Relaxed structures from a DFT study of interstitial O near the interface of amorphous SiO2 on amorphous InGaZnO4 (model 2)

They can include metastable forms and reference structures, such as a clean host or a free molecule. Learned potentials proposed many of the starting structures, and made any amorphous part.

A periodic cell (Ga20In20O151Si35Zn20), relaxed in HSE06:
246
Lattice="11 0 0 0 11 0 0 0 26.7144" pbc="T T T"
In 0.01 9.118 0.099
O 3.51 9.088 0.108
O 7.166 1.784 0.221
Zn 9.106 1.305 0.266
In 8.46 6.001 0.292
Zn 10.763 3.668 0.648
O 7.297 4.188 0.575
Zn 5.986 0.434 0.811
O 6.656 7.05 0.797
O 6.856 9.663 0.753
O 9.777 10.634 0.987
Ga 2.615 10.582 1.094
Zn 2.652 7.598 1.207
O 9.674 7.885 1.288
O 4.348 0.093 1.697
Zn 2.427 2.619 1.723
O 3.93 6.295 1.722
O 1.475 9.248 1.795
O 9.626 2.542 1.873
O 1.079 4.133 2.042
O 1.726 0.902 2.171
O 9.16 5.412 2.192
In 8.423 9.333 2.258
Zn 10.639 0.774 2.441
In 7.857 3.488 2.509
Zn 10.663 6.751 2.505
In 5.691 6.676 2.629
O 3.585 3.406 2.971
O 1.487 6.927 2.952
In 2.801 5.289 3.191
O 6.641 2.058 3.381
O 7.463 7.678 3.445
Ga 4.637 10.343 3.389
O 8.974 10.863 3.529
Ga 1.714 8.673 3.63
In 0 3.626 3.733
O 6.753 5.108 3.653
O 3.605 8.834 3.679
O 6.427 10.231 3.731
Ga 8.478 6.002 3.906
Zn 4.847 2.453 4.03
O 0.197 1.677 4.225
Zn 1.97 0.888 4.283
Ga 7.405 0.719 4.421
O 9.14 4.119 4.431
O 4.434 6.293 4.428
O 3.926 0.657 4.476
O 10.028 6.82 4.5
O 0.978 10.064 4.616
Zn 10.132 0.149 5.137
O 1.522 4.678 5.058
Zn 6.912 8.716 5.106
Ga 5.732 5.17 5.343
O 1.832 7.827 5.537
Ga 3.747 7.753 5.462
O 4.568 3.691 5.604
O 8.661 1.372 5.652
O 5.068 9.031 5.968
Ga 2.759 3.665 6.112
In 0.278 6.369 6.113
O 6.669 6.738 6.122
O 8.321 9.597 6.11
O 6.202 0.986 6.235
O 2.362 1.848 6.25
In 9.037 3.271 6.409
O 7.051 4.243 6.416
In 4.352 0.074 6.497
Ga 1.126 9.515 6.458
O 0.024 0 6.914
O 3.987 6.712 7.041
O 9.563 5.331 7.124
Zn 7.887 0.4 7.279
Zn 6.175 2.704 7.275
Ga 7.748 5.805 7.326
O 2.731 9.912 7.255
Ga 0.905 1.524 7.397
O 10.877 3.035 7.408
O 10.894 8.353 7.434
Zn 5.591 7.761 7.493
Ga 9.07 8.848 7.568
O 2.816 4.145 7.876
O 8.057 2.287 8.138
O 1.067 6.117 8.162
O 8.216 7.417 8.344
Ga 2.973 5.977 8.356
O 4.438 0.625 8.579
Zn 10.944 4.551 8.621
O 8.39 10.127 8.782
Zn 3.343 2.537 8.858
O 5.414 3.082 9.007
O 1.667 1.478 9.073
O 7.176 5.286 9.068
O 5.434 8.745 9.065
Ga 0.657 7.833 9.219
In 3.564 9.716 9.163
O 2.568 7.755 9.539
Ga 8.607 2.701 9.82
O 4.154 5.759 9.814
Ga 8.698 6.2 9.819
Ga 5.649 4.667 9.916
O 0.496 9.582 10.033
Zn 9.832 10.581 10.032
O 9.478 4.398 10.143
O 9.962 1.514 10.187
O 10.313 7.092 10.224
In 7.058 8.987 10.272
In 5.291 1.356 10.397
Ga 0.698 1.984 10.521
O 3.707 2.638 10.841
O 1.036 3.782 10.894
O 7.358 2.154 11.111
Ga 3.671 7.066 11.137
O 3.471 10.551 11.054
O 7.855 7.15 11.178
O 6.091 10.641 11.287
O 8.715 9.746 11.526
Ga 2.737 3.881 11.676
O 5.926 4.749 11.745
In 1.554 10.09 11.737
Zn 10.555 4.65 11.923
O 5.257 7.846 11.898
O 0.917 1.082 12.1
O 2.981 5.651 12.244
In 9.63 7.947 12.248
O 2.667 8.239 12.27
In 7.611 0.399 12.439
Zn 6.904 3.382 12.686
In 4.369 9.625 12.74
O 10.734 6.295 12.828
In 6.66 6.423 12.766
Zn 1.438 6.999 13.144
O 0.27 9.049 13.279
O 2.616 3.379 13.445
O 6.172 1.818 13.503
O 10.329 3.43 13.63
O 8.063 4.7 13.579
O 8.126 7.57 13.833
O 2.41 10.452 13.798
O 8.927 0.64 13.893
In 0.954 2.086 13.881
O 5.559 10.457 14.173
In 3.466 5.043 14.264
O 5.266 6.176 14.427
Si 1.105 9.816 14.472
Si 9.161 4.051 14.602
Si 5.596 0.96 14.76
O 0.138 0.018 15.011
O 2.142 6.449 15.031
Si 9.502 10.917 15.177
O 4.152 1.507 15.267
Si 8.124 8.062 15.371
O 8.97 9.421 15.393
O 8.307 2.971 15.464
O 3.988 8.173 15.634
O 1.627 2.414 15.731
Si 5.271 7.191 15.723
O 1.403 8.854 15.728
O 9.841 4.963 15.784
O 6.556 8.126 15.802
O 6.588 1.094 16.049
Si 2.476 7.696 16.019
Si 3.143 2.373 16.158
O 3.844 3.95 16.173
O 9.167 0.722 16.528
Si 7.969 1.797 16.509
O 8.768 7.144 16.511
O 5.075 6.176 16.971
Si 9.356 5.777 17.098
Si 4.633 4.698 17.435
O 2.463 7.366 17.583
O 3.129 1.919 17.698
O 5.906 3.841 17.838
O 7.936 2.35 18.027
O 8.236 4.985 17.953
O 10.502 6.17 18.168
O 0.693 0.778 18.416
Si 7.367 3.762 18.532
O 3.639 4.761 18.677
Si 1.986 1.726 18.815
Si 2.542 7.83 19.126
O 1.387 3.14 19.312
O 2.928 9.385 19.283
O 9.758 9.798 19.266
Si 10.806 0.027 19.558
Si 10.813 6.527 19.719
O 1.124 7.454 19.778
O 3.654 7.01 19.947
O 2.835 0.972 19.978
O 7.285 3.801 20.139
Si 3.76 5.422 20.155
O 9.958 1.123 20.416
Si 2.507 10.457 20.431
O 0.045 5.114 20.498
O 9.677 7.438 20.455
O 0.913 10.367 20.545
Si 9.256 8.995 20.624
Si 1.207 3.989 20.675
O 5.179 5.167 20.808
O 2.575 4.782 21.027
O 7.675 9.05 21.021
Si 6.421 4.35 21.394
O 0.947 2.906 21.838
O 3.147 10.134 21.848
Si 9.427 0.573 21.852
O 9.82 9.954 21.865
O 7.808 0.54 21.958
O 7.287 5.427 22.224
O 5.891 3.164 22.32
O 5.649 9.957 22.35
Si 7.234 10.034 22.266
Si 4.272 10.579 22.899
O 4.412 1.166 22.989
O 10.077 1.487 23.007
Si 0.46 2.31 23.243
O 9.562 4.948 23.426
Si 8.225 5.824 23.437
O 8.728 7.342 23.415
Si 5.118 2.491 23.566
O 7.822 9.693 23.748
O 1.429 1.322 24.087
O 3.899 3.443 24.122
O 0.422 3.54 24.277
O 0.855 6.087 24.262
O 3.867 9.989 24.337
Si 8.832 8.623 24.415
Si 10.732 4.953 24.53
O 3.158 7.448 24.725
O 6.061 2.146 24.823
O 7.053 4.17 24.788
O 7.472 5.555 24.936
O 10.256 9.105 24.893
Si 2.009 6.477 25.337
Si 3.965 8.727 25.328
O 5.546 8.361 25.422
Si 1.312 1.403 25.716
Si 3.54 3.689 25.677
O 2.72 5.077 25.838
O 8.086 8.033 25.768
Si 6.498 3.195 26.147
O 10.154 5.032 26.058
O 10.91 1.97 26.292
O 2.518 2.478 26.282
O 1.596 10.922 26.279
Si 6.681 8.342 26.54
O 4.896 3.568 26.56
O 1.283 7.25 26.554

A periodic cell (Ga20In20O151Si35Zn20), relaxed in HSE06:
246
Lattice="11 0 0 0 11 0 0 0 26.7144" pbc="T T T"
In 0.016 9.122 0.1
O 3.516 9.091 0.109
O 7.171 1.788 0.224
Zn 9.111 1.309 0.266
In 8.466 6.004 0.293
Zn 10.77 3.671 0.649
O 7.301 4.192 0.577
Zn 5.991 0.437 0.809
O 6.662 7.053 0.798
O 6.862 9.666 0.754
O 9.782 10.638 0.988
Ga 2.62 10.586 1.095
Zn 2.658 7.601 1.208
O 9.681 7.89 1.29
O 4.354 0.097 1.698
Zn 2.433 2.623 1.725
O 3.935 6.299 1.724
O 1.481 9.251 1.796
O 9.632 2.546 1.874
O 1.085 4.137 2.044
O 1.732 0.906 2.172
O 9.165 5.416 2.193
In 8.429 9.338 2.258
Zn 10.645 0.778 2.442
In 7.862 3.491 2.51
Zn 10.668 6.755 2.506
In 5.697 6.679 2.63
O 3.589 3.409 2.976
O 1.492 6.931 2.955
In 2.806 5.293 3.192
O 6.647 2.062 3.386
O 7.468 7.682 3.446
Ga 4.643 10.347 3.39
O 8.98 10.867 3.531
Ga 1.72 8.677 3.631
In 0.006 3.63 3.735
O 6.758 5.111 3.654
O 3.611 8.837 3.681
O 6.433 10.235 3.733
Ga 8.483 6.006 3.907
Zn 4.853 2.457 4.032
O 0.203 1.682 4.226
Zn 1.975 0.892 4.284
Ga 7.41 0.722 4.424
O 9.146 4.123 4.433
O 4.44 6.296 4.43
O 3.931 0.661 4.478
O 10.033 6.824 4.503
O 0.984 10.068 4.618
Zn 10.139 0.154 5.138
O 1.528 4.682 5.06
Zn 6.916 8.719 5.107
Ga 5.738 5.173 5.344
O 1.837 7.83 5.539
Ga 3.752 7.757 5.464
O 4.575 3.694 5.608
O 8.667 1.375 5.655
O 5.073 9.034 5.97
Ga 2.765 3.669 6.114
In 0.283 6.373 6.114
O 6.674 6.742 6.124
O 8.324 9.6 6.112
O 6.207 0.99 6.237
O 2.368 1.852 6.252
In 9.042 3.275 6.41
O 7.057 4.247 6.417
In 4.357 0.078 6.498
Ga 1.131 9.519 6.46
O 0.03 0.004 6.915
O 3.992 6.715 7.042
O 9.569 5.335 7.126
Zn 7.892 0.404 7.281
Zn 6.179 2.709 7.275
Ga 7.753 5.809 7.328
O 2.737 9.916 7.257
Ga 0.911 1.528 7.399
O 10.882 3.039 7.41
O 10.899 8.357 7.435
Zn 5.596 7.764 7.495
Ga 9.075 8.852 7.57
O 2.821 4.149 7.878
O 8.062 2.291 8.14
O 1.072 6.121 8.164
O 8.222 7.421 8.346
Ga 2.978 5.982 8.358
O 4.443 0.629 8.581
Zn 10.949 4.554 8.623
O 8.396 10.131 8.784
Zn 3.349 2.541 8.86
O 5.419 3.086 9.008
O 1.673 1.481 9.075
O 7.181 5.29 9.069
O 5.44 8.75 9.065
Ga 0.662 7.837 9.221
In 3.569 9.721 9.166
O 2.573 7.759 9.541
Ga 8.611 2.704 9.822
O 4.16 5.764 9.815
Ga 8.704 6.204 9.822
Ga 5.655 4.671 9.918
O 0.501 9.587 10.034
Zn 9.836 10.585 10.035
O 9.483 4.402 10.145
O 9.968 1.518 10.187
O 10.318 7.097 10.226
In 7.063 8.99 10.275
In 5.298 1.361 10.398
Ga 0.703 1.988 10.523
O 3.713 2.643 10.842
O 1.041 3.786 10.896
O 7.363 2.157 11.113
Ga 3.676 7.07 11.139
O 3.475 10.555 11.056
O 7.86 7.153 11.18
O 6.095 10.645 11.287
O 8.718 9.749 11.528
Ga 2.743 3.885 11.678
O 5.932 4.753 11.745
In 1.558 10.094 11.739
Zn 10.56 4.653 11.925
O 5.262 7.851 11.898
O 0.922 1.086 12.102
O 2.986 5.655 12.246
In 9.634 7.951 12.251
O 2.671 8.243 12.272
In 7.612 0.4 12.444
Zn 6.91 3.387 12.687
In 4.373 9.629 12.742
O 10.739 6.299 12.829
In 6.664 6.428 12.768
Zn 1.442 7.003 13.146
O 0.274 9.054 13.28
O 2.621 3.382 13.447
O 6.176 1.825 13.504
O 10.334 3.434 13.633
O 8.068 4.704 13.581
O 8.131 7.573 13.835
O 2.415 10.455 13.8
O 8.93 0.641 13.896
In 0.96 2.089 13.884
O 5.567 10.462 14.171
In 3.47 5.046 14.267
O 5.27 6.182 14.427
Si 1.109 9.821 14.474
Si 9.167 4.055 14.605
Si 5.601 0.965 14.761
O 0.143 0.023 15.012
O 2.146 6.452 15.033
Si 9.507 10.919 15.18
O 4.157 1.509 15.268
Si 8.127 8.066 15.373
O 8.979 9.422 15.397
O 8.315 2.975 15.467
O 3.991 8.179 15.634
O 1.633 2.418 15.733
Si 5.275 7.198 15.723
O 1.406 8.857 15.73
O 9.847 4.968 15.785
O 6.559 8.135 15.801
O 6.593 1.098 16.05
Si 2.479 7.7 16.02
Si 3.149 2.377 16.16
O 3.851 3.953 16.174
O 9.171 0.724 16.531
Si 7.974 1.799 16.512
O 8.763 7.144 16.515
O 5.081 6.182 16.971
Si 9.361 5.781 17.1
Si 4.64 4.703 17.436
O 2.468 7.37 17.584
O 3.136 1.923 17.699
O 5.914 3.848 17.838
O 7.939 2.35 18.03
O 8.248 4.984 17.96
O 10.508 6.179 18.168
O 0.7 0.782 18.418
Si 7.373 3.764 18.534
O 3.647 4.766 18.678
Si 1.993 1.73 18.817
Si 2.548 7.834 19.127
O 1.395 3.144 19.314
O 2.931 9.39 19.283
O 9.765 9.802 19.268
Si 10.812 0.032 19.559
Si 10.819 6.531 19.72
O 1.132 7.455 19.781
O 3.663 7.016 19.947
O 2.842 0.976 19.98
O 7.288 3.801 20.142
Si 3.767 5.428 20.156
O 9.962 1.127 20.416
Si 2.512 10.462 20.433
O 0.049 5.116 20.497
O 9.684 7.443 20.457
O 0.919 10.374 20.549
Si 9.263 9 20.626
Si 1.213 3.993 20.676
O 5.185 5.172 20.811
O 2.579 4.79 21.027
O 7.682 9.055 21.022
Si 6.426 4.352 21.396
O 0.955 2.912 21.84
O 3.155 10.135 21.849
Si 9.432 0.578 21.853
O 9.826 9.959 21.866
O 7.813 0.544 21.96
O 7.294 5.429 22.225
O 5.894 3.168 22.323
Si 7.241 10.038 22.268
O 5.656 9.961 22.353
Si 4.278 10.582 22.901
O 4.417 1.169 22.99
O 10.083 1.493 23.007
Si 0.466 2.315 23.244
O 9.568 4.949 23.428
Si 8.232 5.826 23.438
O 8.734 7.344 23.416
Si 5.122 2.494 23.569
O 7.83 9.695 23.75
O 1.434 1.325 24.089
O 3.903 3.446 24.124
O 0.43 3.543 24.28
O 0.861 6.091 24.263
O 3.872 9.991 24.339
Si 8.839 8.625 24.416
Si 10.739 4.956 24.531
O 3.164 7.451 24.727
O 6.066 2.149 24.825
O 7.057 4.173 24.789
O 7.479 5.557 24.938
O 10.262 9.108 24.894
Si 2.014 6.48 25.339
Si 3.971 8.73 25.329
O 5.552 8.365 25.423
Si 1.317 1.406 25.717
Si 3.544 3.692 25.68
O 2.725 5.08 25.84
O 8.093 8.036 25.77
Si 6.502 3.198 26.149
O 10.16 5.035 26.06
O 10.915 1.973 26.294
O 2.523 2.481 26.284
O 1.601 10.925 26.281
Si 6.688 8.345 26.541
O 4.901 3.571 26.563
O 1.289 7.253 26.556

A periodic cell (Ga20In20O151Si35Zn20, charge -1, net moment 1 μB), relaxed in HSE06:
246
Lattice="11 0 0 0 11 0 0 0 26.7144" pbc="T T T"
In 8.44 5.696 0.019
In 0.032 9.149 0.09
O 3.589 9.107 0.117
O 6.35 1.64 0.631
Zn 10.878 3.715 0.69
O 7.153 4.016 0.738
O 6.703 6.723 0.747
O 6.889 9.358 0.906
O 9.855 10.727 0.906
Zn 5.861 10.933 0.934
Zn 2.698 7.661 1.196
Ga 2.62 10.642 1.16
O 9.843 7.992 1.358
In 5.487 5.147 1.588
O 3.797 6.181 1.594
O 9.63 2.493 1.668
Zn 2.577 2.72 1.734
O 1.478 9.332 1.79
O 9.241 5.334 1.949
O 4.267 10.926 1.917
O 1.173 4.143 2.146
O 1.775 1.052 2.173
Zn 10.755 6.633 2.308
In 8.54 9.265 2.338
Zn 10.642 0.89 2.39
In 7.928 3.183 2.594
O 4.02 3.616 2.648
O 1.525 6.995 2.877
In 2.813 5.365 3.246
O 6.698 5.027 3.442
O 8.987 10.908 3.508
O 6.644 1.946 3.552
Ga 8.49 5.912 3.625
O 7.977 7.678 3.643
Ga 1.634 8.707 3.61
Ga 4.614 10.203 3.577
O 3.486 8.786 3.8
O 6.425 10.106 3.8
In 0.017 3.851 3.871
Zn 4.83 2.383 3.967
O 0.191 1.811 4.198
Zn 1.934 0.923 4.268
O 8.996 3.921 4.301
O 10.311 6.123 4.305
Ga 7.393 0.567 4.511
O 3.889 0.652 4.519
O 4.256 6.184 4.546
O 0.93 10.111 4.612
Zn 10.174 0.258 5.09
O 1.647 4.653 5.08
Ga 5.726 5.174 5.133
Zn 6.934 8.548 5.066
O 4.598 3.605 5.547
Ga 3.674 7.721 5.459
O 1.701 7.843 5.551
O 8.637 1.3 5.716
O 4.996 9.045 5.952
Ga 2.832 3.647 6.139
In 0.275 6.358 6.126
O 6.562 6.731 6.093
O 8.216 9.589 6.147
O 6.157 0.949 6.318
O 2.356 1.847 6.296
O 7.01 4.258 6.328
In 8.948 3.246 6.354
In 4.295 0.068 6.537
Ga 1.073 9.523 6.461
O 10.992 0.019 6.913
O 9.497 5.335 7.071
O 3.852 6.863 7.14
Zn 6.083 2.744 7.189
Zn 7.824 0.394 7.33
O 10.82 3.051 7.342
Ga 7.668 5.804 7.267
O 2.657 9.924 7.298
Ga 0.864 1.546 7.393
Zn 5.532 7.808 7.461
O 10.83 8.36 7.459
Ga 9.007 8.857 7.576
O 2.844 4.156 7.891
O 8.003 2.318 8.131
O 1.009 6.1 8.184
O 8.159 7.403 8.315
Ga 2.919 5.98 8.392
O 4.365 0.619 8.624
Zn 10.826 4.558 8.555
O 8.345 10.12 8.826
Zn 3.299 2.524 8.878
O 5.379 3.085 8.976
O 7.126 5.276 9.032
O 1.598 1.521 9.085
O 5.395 8.747 9.076
Ga 0.597 7.833 9.229
In 3.517 9.688 9.178
O 2.492 7.747 9.61
Ga 8.564 2.718 9.8
Ga 8.631 6.209 9.784
Ga 5.603 4.666 9.896
O 4.102 5.755 9.852
Zn 9.792 10.594 10.05
O 9.442 4.41 10.126
O 0.435 9.573 10.073
O 9.912 1.529 10.207
O 10.249 7.09 10.225
In 7.01 8.999 10.284
In 5.292 1.373 10.369
Ga 0.647 1.995 10.548
O 3.706 2.646 10.855
O 1.018 3.774 10.953
O 7.326 2.161 11.102
O 3.428 10.525 11.072
Ga 3.625 7.07 11.17
O 7.811 7.157 11.162
O 6.058 10.657 11.302
O 8.679 9.749 11.552
Ga 2.73 3.878 11.697
O 5.913 4.753 11.727
In 1.522 10.079 11.755
Zn 10.535 4.677 11.902
O 5.223 7.854 11.915
O 0.885 1.074 12.115
In 9.603 7.949 12.227
O 2.951 5.649 12.28
O 2.645 8.238 12.331
In 7.593 0.411 12.442
Zn 6.894 3.395 12.67
O 10.709 6.309 12.832
In 6.632 6.428 12.751
In 4.348 9.642 12.755
Zn 1.405 7.008 13.189
O 0.251 9.049 13.311
O 6.185 1.834 13.514
O 2.628 3.368 13.47
O 10.333 3.441 13.627
O 8.062 4.705 13.564
O 8.108 7.565 13.822
O 2.398 10.47 13.817
O 8.932 0.677 13.879
In 0.952 2.092 13.887
O 5.567 10.468 14.179
In 3.447 5.049 14.285
O 5.262 6.169 14.43
Si 1.097 9.825 14.489
Si 9.165 4.066 14.588
Si 5.605 0.973 14.763
O 0.129 0.027 15.023
O 2.134 6.454 15.076
O 4.155 1.514 15.249
Si 9.492 10.939 15.16
Si 8.126 8.072 15.353
O 8.934 9.451 15.355
O 8.315 2.995 15.464
O 3.997 8.182 15.622
O 1.629 2.411 15.745
Si 5.272 7.19 15.718
O 9.858 4.988 15.757
O 6.566 8.112 15.814
O 1.411 8.869 15.75
Si 2.488 7.716 16.039
O 6.588 1.12 16.058
Si 3.15 2.367 16.155
O 3.844 3.947 16.188
O 9.162 0.732 16.519
Si 7.977 1.818 16.506
O 8.823 7.186 16.489
O 5.068 6.182 16.969
Si 9.392 5.809 17.073
Si 4.653 4.697 17.434
O 2.511 7.417 17.609
O 3.172 1.873 17.681
O 5.943 3.854 17.806
O 8.254 5.026 17.908
O 7.972 2.379 18.021
O 10.539 6.181 18.151
O 0.746 0.754 18.445
Si 7.404 3.799 18.505
O 3.691 4.755 18.698
Si 2.042 1.707 18.815
Si 2.586 7.844 19.163
O 1.458 3.144 19.259
O 9.845 9.77 19.299
O 2.99 9.389 19.362
Si 10.868 0.013 19.6
Si 10.855 6.514 19.711
O 1.161 7.451 19.787
O 2.9 0.981 19.991
O 3.694 7.005 19.967
O 7.343 3.865 20.104
Si 3.813 5.419 20.176
O 10.003 1.096 20.452
O 0.102 5.088 20.456
O 9.719 7.411 20.455
Si 2.572 10.481 20.494
Si 1.264 3.967 20.639
O 0.98 10.388 20.603
Si 9.325 8.971 20.657
O 5.23 5.182 20.833
O 2.621 4.765 21.029
O 7.744 9.057 21.026
Si 6.529 4.426 21.388
O 1.014 2.835 21.751
Si 9.524 0.542 21.909
O 9.894 9.919 21.9
O 3.198 10.202 21.929
O 7.909 0.526 22.044
O 7.4 5.491 22.193
O 6.047 3.21 22.311
O 5.712 10.001 22.27
Si 7.303 10.018 22.289
Si 4.385 10.621 22.926
O 4.546 1.211 23.006
O 10.224 1.445 23.045
Si 0.598 2.307 23.21
O 9.652 4.942 23.37
O 8.845 7.333 23.429
Si 5.213 2.573 23.522
Si 8.283 5.808 23.507
O 7.806 9.626 23.779
O 1.624 1.368 24.043
O 3.995 3.541 24.022
O 0.608 3.599 24.154
O 0.898 6.171 24.18
Si 10.838 4.968 24.444
O 4.099 10.03 24.386
Si 8.858 8.584 24.456
O 3.181 7.557 24.657
O 6.16 2.32 24.792
O 7.55 5.455 24.874
O 10.256 9.184 24.896
Si 2.031 6.583 25.262
Si 4.065 8.736 25.352
O 5.599 8.224 25.498
Si 3.619 3.828 25.567
Si 1.556 1.478 25.678
O 2.759 5.173 25.718
O 8.212 2.628 25.828
O 8.167 7.984 25.828
O 10.334 5.007 25.999
O 2.746 2.562 26.222
O 1.818 0.008 26.25
O 0.194 2.087 26.259
Si 6.511 2.852 26.33
O 5.005 3.853 26.431
O 1.326 7.326 26.503
Si 6.742 8.092 26.613
Zn 9.395 1.321 26.694

A periodic cell (Ga20In20O151Si35Zn20, charge -2), relaxed in HSE06:
246
Lattice="11 0 0 0 11 0 0 0 26.7144" pbc="T T T"
O 3.594 9.064 0.101
In 10.967 9.076 0.109
O 7.126 1.185 0.42
Zn 10.936 3.674 0.575
O 7.151 3.773 0.682
O 6.73 6.589 0.728
O 6.779 9.23 0.932
O 9.945 10.731 0.867
Zn 5.913 10.943 0.919
Ga 2.655 10.614 1.087
Zn 2.652 7.627 1.159
O 9.799 8.025 1.448
Zn 2.652 2.725 1.647
In 5.416 5.107 1.575
O 3.83 6.331 1.779
O 1.516 9.313 1.766
O 4.312 10.964 1.848
O 9.882 2.638 1.92
O 9.096 5.344 1.999
O 1.825 1.041 2.111
O 1.256 4.154 2.074
Zn 10.665 0.841 2.325
In 8.425 9.271 2.331
Zn 10.624 6.633 2.425
In 8.039 3.301 2.627
O 4.018 3.624 2.687
O 1.422 6.957 2.911
In 2.768 5.364 3.265
O 6.674 2.02 3.458
O 6.676 5.024 3.474
Ga 4.596 10.219 3.525
O 8.976 10.912 3.458
Ga 8.344 6.062 3.632
O 7.672 7.753 3.562
Ga 1.613 8.667 3.584
In 0.028 3.59 3.663
O 3.459 8.821 3.837
O 6.397 10.193 3.777
Zn 4.859 2.408 3.979
Zn 1.962 0.798 4.148
O 0.26 1.655 4.25
Ga 7.413 0.635 4.408
O 9.136 3.961 4.375
O 10.027 6.508 4.395
O 3.88 0.669 4.476
O 4.178 6.153 4.643
O 0.901 10.04 4.602
Zn 10.148 0.184 5.082
O 1.536 4.588 5.05
Zn 6.849 8.622 5.085
Ga 5.692 5.174 5.154
Ga 3.649 7.734 5.496
O 4.574 3.6 5.566
O 1.685 7.791 5.582
O 8.621 1.294 5.676
O 4.995 9.059 5.971
Ga 2.788 3.639 6.124
In 0.214 6.301 6.062
O 6.549 6.717 6.112
O 8.207 9.587 6.147
O 6.113 0.982 6.308
O 7.017 4.243 6.317
O 2.432 1.823 6.408
In 8.985 3.231 6.354
In 4.241 0.119 6.522
Ga 1.056 9.473 6.454
O 10.986 10.986 6.909
O 9.496 5.305 7.124
Zn 6.08 2.752 7.192
O 3.837 6.927 7.205
Zn 7.78 0.376 7.273
Ga 7.664 5.78 7.264
O 2.642 9.913 7.286
Ga 0.875 1.498 7.4
O 10.826 3.003 7.394
Zn 5.549 7.809 7.472
O 10.81 8.356 7.488
Ga 8.996 8.845 7.572
O 2.826 4.166 7.877
O 8.003 2.297 8.121
O 0.993 6.099 8.189
O 8.145 7.394 8.322
Ga 2.896 5.977 8.394
O 4.354 0.598 8.634
Zn 10.839 4.544 8.562
Zn 3.274 2.51 8.846
O 8.324 10.117 8.816
O 5.363 3.079 8.979
O 7.104 5.266 9.037
O 1.586 1.481 9.113
O 5.388 8.728 9.1
Ga 0.573 7.811 9.226
In 3.51 9.669 9.162
O 2.469 7.751 9.647
Ga 8.553 2.705 9.789
Ga 8.615 6.192 9.784
Ga 5.578 4.66 9.899
O 4.062 5.732 9.876
Zn 9.78 10.588 10.024
O 9.421 4.396 10.145
O 0.401 9.547 10.1
O 9.889 1.516 10.241
O 10.235 7.063 10.244
In 7.015 9.002 10.272
In 5.268 1.365 10.366
Ga 0.63 1.984 10.558
O 3.682 2.643 10.848
O 0.999 3.764 10.969
O 7.311 2.157 11.101
O 3.41 10.503 11.07
Ga 3.591 7.069 11.18
O 7.796 7.15 11.166
O 6.043 10.652 11.31
O 8.669 9.743 11.549
Ga 2.718 3.878 11.697
O 5.9 4.746 11.736
In 1.506 10.069 11.759
Zn 10.514 4.672 11.908
O 5.193 7.838 11.929
O 0.867 1.064 12.129
In 9.593 7.94 12.22
O 2.919 5.649 12.299
In 7.594 0.413 12.422
O 2.626 8.236 12.369
Zn 6.887 3.39 12.67
In 6.61 6.429 12.75
In 4.339 9.637 12.748
O 10.69 6.297 12.857
Zn 1.381 7.01 13.217
O 0.228 9.043 13.328
O 6.186 1.825 13.519
O 2.627 3.365 13.476
O 10.323 3.414 13.65
O 8.049 4.678 13.603
O 8.092 7.555 13.828
O 2.365 10.486 13.831
O 8.867 0.608 13.928
In 0.96 2.079 13.898
O 5.531 10.462 14.19
In 3.425 5.054 14.296
O 5.243 6.172 14.439
Si 1.073 9.826 14.501
Si 9.16 4.038 14.616
Si 5.592 0.967 14.761
O 0.1 0.02 15.047
O 2.121 6.45 15.128
O 4.146 1.525 15.242
Si 9.467 10.891 15.2
Si 8.102 8.038 15.366
O 8.97 9.382 15.418
O 8.326 2.964 15.509
O 3.976 8.194 15.622
Si 5.251 7.205 15.717
O 1.63 2.425 15.757
O 9.86 4.959 15.785
O 6.536 8.139 15.799
O 1.391 8.87 15.763
O 6.56 1.109 16.07
Si 2.477 7.729 16.069
Si 3.154 2.376 16.16
O 3.858 3.952 16.198
Si 7.953 1.785 16.535
O 8.706 7.095 16.509
O 9.122 0.68 16.559
O 5.051 6.205 16.977
Si 9.391 5.776 17.103
Si 4.667 4.71 17.441
O 2.531 7.485 17.65
O 3.182 1.872 17.683
O 5.981 3.902 17.803
O 8.349 4.948 18.018
O 7.926 2.327 18.057
O 10.556 6.253 18.123
O 0.764 0.744 18.449
Si 7.409 3.761 18.56
O 3.705 4.742 18.706
Si 2.048 1.711 18.815
O 1.447 3.148 19.238
Si 2.618 7.855 19.22
O 9.868 9.776 19.305
O 3.044 9.385 19.486
Si 10.889 0.015 19.614
Si 10.857 6.54 19.699
O 1.186 7.443 19.822
O 2.909 1.006 19.999
O 3.732 6.98 19.983
O 7.287 3.791 20.156
Si 3.801 5.389 20.195
O 0.057 5.089 20.407
O 9.719 7.429 20.447
O 10.026 1.101 20.461
Si 1.222 3.977 20.612
O 1 10.401 20.624
Si 2.593 10.523 20.562
Si 9.325 8.986 20.661
O 5.17 5.063 20.905
O 2.562 4.791 21.011
O 7.74 9.097 21.006
Si 6.522 4.399 21.457
O 0.971 2.857 21.728
Si 9.554 0.547 21.924
O 9.903 9.919 21.905
O 7.942 0.554 22.048
O 3.187 10.355 22.025
O 7.384 5.565 22.123
O 5.701 10.129 22.184
Si 7.289 10.064 22.266
O 6.159 3.247 22.507
Si 4.431 10.709 22.988
O 10.274 1.42 23.061
O 4.624 1.281 23.209
Si 0.605 2.347 23.21
O 9.599 4.955 23.329
O 8.82 7.37 23.411
Si 8.25 5.846 23.464
Si 5.265 2.67 23.722
O 7.732 9.63 23.76
O 1.698 1.457 24.001
O 0.572 3.652 24.128
O 4.038 3.671 24.088
O 0.742 6.29 24.104
Si 10.778 5.009 24.412
O 4.231 9.988 24.398
Si 8.793 8.604 24.463
O 3.093 7.603 24.597
O 7.5 5.468 24.808
O 10.17 9.251 24.912
O 6.115 2.423 25.052
Si 1.901 6.663 25.177
Si 4.069 8.686 25.34
O 5.547 8.045 25.509
Si 1.686 1.512 25.64
O 8.675 2.605 25.64
Si 3.56 4.01 25.61
O 2.485 5.212 25.616
O 8.126 7.984 25.823
O 10.325 5.052 25.987
O 2.006 0.04 26.146
O 2.803 2.626 26.207
O 0.323 2.05 26.27
Si 7.205 2.521 26.252
Zn 9.542 1.152 26.437
O 1.259 7.396 26.459
O 4.744 4.266 26.576
Si 6.708 7.977 26.622
In 8.358 5.471 26.682
